Calculated properties

Q: What does r²SCAN+rVV10 give for P63/mmc InGaO3(10-12) on P21/c Ba3As14(001)?
A: The work of separation W_sep is 0.724 J m-2, the shortest distance across the interface is 1.82 Å and the interface dipole Δ is 0.271 eV.